Formula	Space group	Case	Functional	Remark	Result
ordered Sn0.25Ge0.75O2	C2/m	-	DFT (LDA)	-	formation energy per atom -2.1 eV/atom
ordered Sn0.5Si1.5GeC	Pmm2	ε_biax = -1.2% in the (100) plane	DFT-PBEsol	-	volume 16 Å³/atom
TaNbV2O10	Pm	+2.4% biaxial strain in the (100) plane	DFT-HSE06	-	calculated Eg^dir 3.185 eV
InAlO3	R3m	-	SevenNet-0+D3(BJ) (machine-learned potential)	without LO-TO splitting	highest-frequency Γ mode without LO–TO splitting 662 cm-1